compound & symmetry & system & method & remark & result \\
\hline
Cl-exchanged α-quartz SiO$_{2}$(0001) (9.7 geminal silanols per nm², 6.3 OH→Cl exchanges per nm²) & - & one impact of a neutral 50 eV Ar atom, incident along the normal, aimed at a point 0.1 Å from the highest Si atom, on a line that passes 1.97 Å from Cl 2.7 Å above the top and 1.32 Å from H 1.7 Å above the top, slab at 0 K & PBEsol on r2SCAN geometries & not checked against measurements; a longer run might end differently; one trajectory, not a mean & net energy change of the relaxed slab plus any departed species at rest, relative to the pristine slab and the free projectile 3.25 eV \\
gallium(III) nitride & - & Ge$_{Ga}$–F$_{N}$, net spin 1 μB at charge +2 and 0 μB at charge +1 & HSE06 & one charge is never the lowest (negative U); the pair isn't bound at some charges; such values missed their lab check & Franck–Condon shift d$_{FC}$ in charge state +2, from the geometry of charge state +1 0.99 eV; Huang–Rhys S of the final charge state +2 after a vertical transition at the geometry of charge state +1 29; effective vibrational energy ħΩ of the charge +2 state along the +2/+1 configuration coordinate 31 meV; Franck–Condon shift d$_{FC}$ in charge state +1, from the geometry of charge state +2 1.01 eV; Huang–Rhys S of the final charge state +1 after a vertical transition at the geometry of charge state +2 29; effective vibrational energy ħΩ of the charge +1 state along the +2/+1 configuration coordinate 32 meV \\
ordered Hf$_{0.5}$Zr$_{0.5}$O$_{2}$ & Pc & N$_{O}$–Al$_{Zr}$, polar orthorhombic phase, Hf and Zr in alternate (001) planes, charge -1, spin 1/2, on the O site with 1 Hf and 2 Zr at a mean 2.11 Å, about C1 symmetry, nucleus: Zr with 6 O at 2.02 to 2.35 Å and 1 N at 2.25 Å, 2.25 Å from the atom with the most spin & HSE06 & the isotropic part is numerically unsure by about 3 MHz; the isotropic part lacks core polarization & A(⁹¹Zr) principal value (smallest in magnitude) 9.51 MHz; intermediate-magnitude principal value of the ⁹¹Zr hyperfine tensor 11.1 MHz; zirconium-91 principal hyperfine coupling (largest in magnitude) 12.3 MHz \\
hydroxylated m-HfO$_{2}$($\bar{1}$11) (terminal OH: 2.3 per nm², bridging OH: 2.3 per nm²) & - & ordered monolayer of the silanetriol C8H20O3Si (O-H* + R-Si(OH)3 → O-Si(OH)2R* + H2O, R = octyl) & rev-vdW-DF2 & not checked against measurements; the silanes aren't cross-linked; a small difference, which magnifies errors; at one density or more, protons moved, so the layer isn't quite the equation's product; at one density or more, includes a rearrangement of the surface & incremental reaction energy per added molecule (2.29 → 4.58 nm⁻², negative if exothermic) -1.1 eV \\
S_1 on Zr(0001) & - & - & RPBE & not checked against measurements; the program warned about an electronic state; the slab's magnetism may be an artefact & adsorption energy relative to the free atom (negative = bound) -6.276 eV \\
carborundum & F$\bar{4}$3m & interstitial Na at the Si core of the Lomer edge dislocation, Burgers vector 1/2⟨110⟩, line along ⟨110⟩, glide plane (001), core structure: 5/7 ring, one defect per 12.3 Å of line & HSE06 on r2SCAN geometries & not checked against measurements; the crystal between the cell's cores is strongly sheared & ground-state charge of the core-segregated defect with E$_{F}$ at the middle of the band gap 1 e; equilibrium charge state q in the bulk for E$_{F}$ = E$_{VBM}$ + E$_{g}$/2 1 e \\
CH$_{3}$I adsorbed on the ScSi (010) face terminated by scandium and silicon (c axis shortest, b axis longest) & - & - & RPBE//rev-vdW-DF2 & the same calculation in rev-vdW-DF2 missed its lab check on binding energies & harmonic-oscillator adsorption free energy at 10 Pa, 200 °C 0.72 eV; harmonic-oscillator adsorption free energy at 10 Pa, 300 °C 0.94 eV; harmonic-oscillator adsorption free energy at 10 Pa, 400 °C 1.15 eV \\
one H atom captured in an O vacancy in a-InGaZnO_x (In:Ga:Zn = 4:2:3) & - & - & DD-PBE0 & a learned potential made the glass; not checked against measurements; in r2SCAN it would probably ionise first at some sites & standard deviation over sites of the lowest single-hop migration barrier for H moving between metal atoms, charge state +1 0.52 eV \\
aqueous conversion of [Ta(C6H5O3)(OH)4] (distorted octahedral, singlet, ligand bound by 1 carbonyl O and 1 phenolic O) to [Ta(C6H5O3)(OH)4(H2O)] (octahedral, singlet, ligand bound by 1 phenolic O) & - & balanced by liquid water; ligand, in any protonation state: maltolate & LC-ωPBE-D3(BJ)/SMD//B3LYP-D4 with no outer waters & not checked against measurements & standard Gibbs free energy change at 25 °C 26.3 kJ/mol \\
aluminium nitride & - & C$_{Al}$ defect, charge +2, Cs symmetry, local vibrational mode: the highest of 3 & r2SCAN & - & ¹²C→¹³C isotope shift of the harmonic frequency for the defect's C atom -29.7 cm⁻¹ \\
protonolysis reaction PtF$_{5}$I(g) + HI(g) → PtF$_{4}$I$_{2}$(g) + HF(g) & - & - & ωB97X-D3(BJ) & - & transition-state entropy at 298 K and 1 bar relative to the separated reactants, triplet path, step 2 of 2 -128.5 J/(mol K); ΔZPE‡ of step 2 of 2, triplet, vs. separated reactants 10.8 kJ/mol \\
In-Ga-Zn oxide (amorphous, 1:3:6 metal atomic ratio) & - & O atom (bonded to 1 In, 2 Ga and 1 Zn; 3.85 Å from the defect) at interstitial H (charge -1; as a hydroxyl; nearest metals Zn at 2.4 Å, Ga at 2.4 Å, Ga at 2.6 Å, Ga at 2.8 Å and Zn at 3.1 Å) & r2SCAN & such values missed their lab check; a learned potential made the glass; metals trap two of the electrons, and in HSE06 such forms are almost never as stable as charge +1 & C_Q(¹⁷O) -1.94 MHz; η (EFG) 0.09 \\
Si-Si bond cleavage in SiH(SiH$_{3}$)$_{2}$-SiH$_{3}$ (a cluster model of silicon) by HF$_{2}$⁻ in aqueous solution & - & no further explicit waters, etchant at 1 mol/L, direct path with no adduct & LC-ωPBE-D3(BJ)/SMD//B3LYP-D4 & this method missed its lab check; the change with temperature is unreliable; B3LYP-D4 and ωB97M-V disagree, so the saddle may be misplaced; a lower path may exist; with so few waters the barrier may be far off & log10 k (Eyring, per bond, k in s⁻¹, 80 °C, 1 M etchant) -3.7 \\
titanium monocarbide & Fm$\bar{3}$m & N trapped at a vacancy of Ti, N next to 5 Ti, host C displaced off the lattice sites, including the vacancy's formation, N taken from N2 gas, removed Ti referred to the pure element & PBEsol on rescaled r2SCAN geometries & not checked against measurements & solution energy without ZPE correction 3.63 eV; heat of solution with the ZPE correction calculated in r2SCAN 3.65 eV \\
zinc(II) oxide & - & V$_{O}$–S$_{O}$, net spin 1 μB at charge +1 and 0 μB at charge 0 & HSE06 & one charge is never the lowest (negative U); from an extrapolated curve; such barriers missed their lab check, and real ones can be far lower & classical barrier for electron capture at charge state +1 (configuration-coordinate diagram) 0.00 eV \\
gaseous Ir(SiCl3)Cl2 & - & - & ωB97M-V//ωB97X-D3(BJ) & - & lowest-energy spin multiplicity 3 \\